First-principles data

We ran DFT (PBEsol) on a Mg-for-Ga substitution (Mg_Ga) in GaAs (net charge -1 e) and found that its magnesium–arsenic distance for the 4 closest arsenic neighbors is 2.53 Å and its spring constant along the Mg–As axis for each of the 4 nearest As atoms is 5.2 eV/Å².
We ran r2SCAN+rVV10//rev-vdW-DF2 on Al(C2H5)2I adsorbed on Al/Sc-terminated Al3Sc(111) (remark: the same calculation in rev-vdW-DF2 missed its lab check on binding energies; an adsorbate has partly split; some starts fell apart, so it may be short-lived) and found that its adsorption free energy in the harmonic approximation at 200 °C and 10 Pa is -0.68 eV, its adsorption free energy in the harmonic approximation at 300 °C and 10 Pa is -0.39 eV and its adsorption free energy in the harmonic approximation at 400 °C and 10 Pa is -0.11 eV.
We ran LAK on r2SCAN geometries on 3C-SiC (F-43m) with Ge on 6.25% of the Si sites (3.0×10²¹ cm⁻³) (periodic array of neutral dopants, at the undoped r2SCAN lattice, no spin-orbit coupling) (remark: not checked against measurements) and found that its number of free carriers per dopant atom in the host bands is 0.00.
We ran ωB97X-D3(BJ) on gaseous GeBr3I⁻ (doublet, anion of: tribromoiodogermane) and found that its ZPE correction is 0.074 eV, its smallest harmonic wavenumber is 24 1/cm and its ω_max (harmonic) is 273 1/cm.
We ran HSE06 on r2SCAN geometries on a Ga atom (neighbours O at 1.81, 1.84 and 1.95 Å; nearest metal Zn at 2.95 Å; 1.67 Å from the defect) with the most spin in its sphere at an O vacancy (charge +1; the missing O was bonded to 1 In, 2 Ga and 1 Zn; nearest metals Ga at 1.7 Å, Zn at 2.0 Å, Ga at 2.3 Å, In at 2.4 Å and Ga at 3.5 Å) in amorphous In-Ga-Zn oxide (In:Ga:Zn = 1:4:1) (remark: not checked against measurements; a learned potential made the glass; this method's Ga and In couplings were 30 to 70% too small in two measured radicals; the isotropic part lacks core polarization; this form is never the stable one in HSE06) and found that its isotropic average Tr(A)/3 of the ⁶⁹Ga hyperfine tensor is 1767 MHz, its ⁶⁹Ga hyperfine tensor principal component with the smallest absolute value is 1693 MHz, its principal ⁶⁹Ga hyperfine coupling constant of intermediate magnitude is 1694 MHz and its ⁶⁹Ga HFC tensor principal value of greatest magnitude is 1914 MHz.
We ran RPBE//r2SCAN+rVV10 on the reaction Ir* + 2 HCl(g) + PMe3(g) → IrCl2(PMe3)(g) + H2(g) at the added Ir atom (originally bonded to 3 Ir) on Ir(111) with an adatom (1.59 nm² cell) (remark: not checked against measurements; its electronic state is in doubt) and found that its overall reaction energy per removed atom is -1.15 eV.
When the reaction Al(N(CH3)2)3* + TiF4* → Al(N(CH3)2)3F* + TiF3* on Al-terminated γ-TiAl(110) is calculated with rev-vdW-DF2 (remark: this method missed its lab check), the reaction barrier referenced to the separately adsorbed reactants is 1.23 eV.
When the initially bare amorphous Al2O3 surface at an adsorbed HF coverage of 14.4 nm⁻² (surface unit cell of 1.11 nm²) is calculated with r2SCAN+rVV10 (remark: a rebuilt layer, which a real surface needn't reach; from a provisional projection; one patch of a glass that a learned potential made; the slab may be too thin), the mean ICOHP per F-Al bond, added F with 1 Al neighbors is -7.07 eV and the ICOBI bond index of the F–Al bonds, averaged over added F with Al coordination number 1 is 0.56.
When interstitial Mo in zinc-blende ZnSe [F-43m] is calculated with DD-RSH-CAM, the closest molybdenum–selenium distance, charge state +3 is 2.72 Å, the closest molybdenum–zinc distance, charge state +2 is 2.64 Å, the closest molybdenum–zinc distance, charge state +1 is 2.60 Å and the closest molybdenum–zinc distance, charge state 0 is 2.59 Å.
We ran r2SCAN+rVV10 on Ti-doped layered hexagonal ZnO with charge-compensating cation vacancies (Ti on 2.08%, vacancies on 2.08% of cation sites), layers held flat (cell and ions relaxed to zero stress, single Zn46TiO48 SQS cell) and found that its mean Bader charge on Zn atoms is 1.31 e, its mean Bader charge on Ti atoms is 2.26 e and its mean Bader charge on O atoms is -1.30 e.
When the reaction Ta-O + HF → Ta-F + H-O of one molecule with one Ta-O bond in amorphous Ta2O5 (at one 1.89 Å bond picked for a low product, with the attacked Ta bonded to 6 O, and the leaving O to 2 Ta at an angle of 151° to the bond) is calculated with r2SCAN+rVV10 (remark: this method missed its lab check on reaction energies; a learned potential made the glass; other bonds change too; the search is unsure in glasses with a metal; the molecule splits at another bond first; the attacked bond doesn't fully break), the reaction energy relative to the gas-phase molecule and the pristine glass (negative = exothermic) is -1.42 eV.
When an O atom (bonded to 3 In and 1 Zn; 3.83 Å from the defect) at interstitial H (charge +1; as a hydroxyl; nearest metals In at 2.5 Å, In at 2.6 Å, In at 2.7 Å, In at 2.7 Å and In at 3.0 Å) in amorphous multicomponent oxide with In, Ga and Zn cations in a mole ratio of 5:1:3 is calculated with LAK on r2SCAN geometries (remark: such values missed their lab check; a learned potential made the glass), the ¹⁷O C_Q is 3.33 MHz.
We ran LAK on r2SCAN geometries on a Ga atom (bonded to 5 O; 3.94 Å from the defect) at interstitial H (charge -1; as a hydroxyl; nearest metals Zn at 2.5 Å, Ga at 2.7 Å, Ga at 2.8 Å, Zn at 2.8 Å and In at 2.9 Å) in melt-quenched amorphous InGaZnO4 (quench rate 3 K/ps) (remark: such values missed their lab check; a learned potential made the glass; metals trap two of the electrons, and in HSE06 such forms are almost never as stable as charge +1) and found that its ⁷¹Ga quadrupole coupling constant (C_Q) is 21.7 MHz.
When antipolar orthorhombic (Pbca) Hf0.5Zr0.5O2 doped with 6.25 cat.% Y, charge-compensated by oxygen vacancies on 1.56% of the O sites (polar-phase (111) in-plane lattice, ε_∥ = -2%, this phase in its lowest-energy epitaxial orientation, single quasirandom Hf15Zr15Y2O63 supercell) is calculated with DFT-LDA (remark: not checked against measurements), the pseudocubic lattice parameter, shortest axis is 4.950 Å, the second-longest pseudocubic lattice parameter is 5.009 Å and the max(a_pc, b_pc, c_pc) is 5.164 Å.
When the second transition state for cleavage of the Si–O bond in the SiO2 cluster model Si(OH)2F-OSiH3 by OH⁻ in water (1 further explicit water, etchant at 1 mol/L, associative path; at this point: Si-O breaks) is calculated with ωB97M-V/SMD//B3LYP-D4, the Wiberg bond order between the central Si and the leaving O is 0.18, the IAO net charge q(Si) of the central atom is 1.96 e and the IAO atomic charge on the departing O atom is -1.08 e.
We ran HSE06 on r2SCAN geometries on an O atom (bonded to 4 In at 2.18 to 2.35 Å) in amorphous In-Ga-O with In:Ga = 1:1 (quenched, defect-free, sample ID 1) (remark: such values missed their lab check; a learned potential made the glass) and found that its ¹⁷O C_Q is 1.90 MHz.
We ran binary-encounter-Bethe (BEB) theory on Hartree-Fock orbitals with an ωB97M-V threshold on gaseous Mo(NMe2)4 (name: tetrakis(dimethylamido)molybdenum) (remark: not checked against measurements; its ionization threshold is unsure; Hartree-Fock's electronic state may differ from DFT's) and found that its peak value of the total electron ionisation cross-section Q_ion is 37.5 Å² and its energy of the electron-impact ionisation cross-section maximum is 75 eV.
When the gas-phase dissociative electron attachment e⁻ + GeHMe2Cl → GeHMeCl⁻ + CH3 is calculated with PBE0-D3(BJ)//ωB97X-D3(BJ) (remark: not checked against measurements), the thermochemical threshold at 0 K is 1.28 eV.
When a pair of neutral Li and Sb atoms in vacuum (lowest-energy state found, μ > 0 for Sb(δ+) polarity) is calculated with scalar-relativistic r2SCAN, the electric dipole moment μ(r = 0.8 Å) is -1.42 D, the electric dipole moment μ(r = 0.9 Å) is -1.32 D, the electric dipole moment μ(r = 1 Å) is -1.29 D, the electric dipole moment μ(r = 1.1 Å) is -1.30 D, the electric dipole moment μ(r = 1.2 Å) is -1.35 D and the electric dipole moment μ(r = 1.3 Å) is -1.45 D.
When untwisted double-layer MoS2 with staggered AbA BcB stacking order (biaxial strain ε = -4%, site order: bottom to top, uppercase = anion) is calculated with DFT-LDA (remark: not checked against measurements), the interlayer spacing d (between the facing atomic planes) is 2.975 Å, the potential step (top vacuum minus bottom vacuum) is -62.8 mV, the rigid-layer shear mode frequency is 24.1 1/cm, the interlayer breathing mode of rigid layers is 35.1 1/cm, the energy separation of the two uppermost valence bands at the K point is 68 meV and the ⟨φ⟩_top − ⟨φ⟩_bottom (layer averages of the electrostatic potential at the atoms) is -58.9 mV.
We ran PBEsol on r2SCAN geometries on an extra Co atom in amorphous GeSe2 (charge +1, Fermi level at mid-gap, mean over cells' lowest sites) (remark: not checked against measurements; a learned potential made the glass; the guest binds to a flaw of the glass in some cells; the glass settled further in some cells) and found that its formation energy with μ_Co = E(bulk Co) is 0.49 eV and its E_sol (ref. free Co atom) is -5.33 eV.
We ran r2SCAN+rVV10 on a 4-atom Cu cluster on Si(100)-(2×1), with one NH2 and one H on each dimer, and every NH2 on the same side of the row (lowest form found, unreacted with the surface) (remark: this method missed its lab check; an atom lies within the surface; may include a change of the surface itself; includes the cost of raising sunken adatoms to the surface; rests on an intact structure that is metastable against reacting with the surface) and found that its reaction energy for cluster(N) → cluster(N−1) + isolated adatom, all adsorbed is 0.67 eV.
When a Ga atom (neighbours O at 1.90, 1.92, 1.93 and 2.06 Å; nearest metal Ga at 2.79 Å; 1.58 Å from the defect) at an O vacancy (charge +1; the missing O was bonded to 1 In and 2 Ga; nearest metals Ga at 1.6 Å, Ga at 1.7 Å, In at 2.6 Å, Ga at 3.3 Å and In at 3.7 Å) in amorphous In-Ga-O with In:Ga = 1:5 is calculated with LAK on r2SCAN geometries (remark: a learned potential made the glass; this form is never the stable one in HSE06), the N_s↑ − N_s↓ in the atom's PAW sphere is 0.036 electrons, the p-projected spin density integrated over the atomic PAW sphere is 0.034 electrons and the d-orbital spin population in the atom's PAW sphere is 0.008 electrons.
We ran optB88-vdW//r2SCAN+rVV10 on the reaction [C5H7O2]* + MoF6 → F* + [C5H7O2]MoF5* at a full inhibitor layer of acetylacetone (enol) (bound by Hacac → C5H7O2* + H*; 0.7 per nm²) on amorphous SiO2 with 4.1 OH per nm² (1.45 nm² cell) (remark: not checked against measurements; a product has no bond to the surface, and might desorb; one patch of a glass that a learned potential made; other bonds change too; the slab has a lower form) and found that its reaction energy with the products still adsorbed, referenced to the separated reactants is -0.98 eV.